Computed values

a-InGaZnO4 model prepared by cooling at 270 K/ps, Ga atom (neighbours O at 1.79, 1.85 and 1.88 Å; H at 1.58 Å; nearest metal Zn at 2.93 Å; 1.58 Å from the defect) at an O vacancy holding one H (charge -1; as H on metal; the missing O was bonded to 2 In and 2 Ga; nearest metals Ga at 2.1 Å, In at 2.4 Å, Ga at 2.4 Å, In at 2.8 Å and In at 3.2 Å) by HSE06 ΔSCF on r2SCAN geometries (remark: not checked against measurements; a learned potential made the glass; it may ionize in a larger cell; metals trap two of the electrons, and in HSE06 such forms are almost never as stable as charge +1; includes a lasting rearrangement of the glass; without the cell's charged background, about 0.2 eV higher per unit of positive charge) => Ga 2p core-level binding energy shift relative to the Ga average in the defect-free film -0.81 eV
am-Ga2O3, Ga atom (neighbours O at 1.87, 1.89, 2.01 and 2.04 Å; H at 1.65 Å; nearest metal Ga at 2.79 Å; 1.65 Å from the defect) at an O vacancy holding one H (charge +1; as H on metal; the missing O was bonded to 3 Ga; nearest metals Ga at 1.8 Å, Ga at 2.0 Å, Ga at 2.9 Å, Ga at 3.0 Å and Ga at 3.4 Å) by HSE06 ΔSCF on r2SCAN geometries (remark: not checked against measurements; a learned potential made the glass; without the cell's charged background, about 0.2 eV higher per unit of positive charge) => Ga 2p core-level binding energy shift relative to the Ga average in the defect-free film 0.05 eV